We ran PBEsol on HSE06 geometries on Hg on Ga's site in zinc-blende GaP (F-43m) (charge 0, spin 1/2, about Cs symmetry, nucleus: P with 4 Ga at 2.36 Å, 7.84 Å from the atom with the most spin, mean of 2 alike) (remark: probably depends on the cell's size; sensitive to the k-mesh; the isotropic part lacks core polarization; in a test radical the isotropic part was over 25% off the all-electron value) and found that its ³¹P Fermi contact hyperfine constant is 7.28 MHz and its b(³¹P) (A∥ = a + 2b) is 7.94 MHz.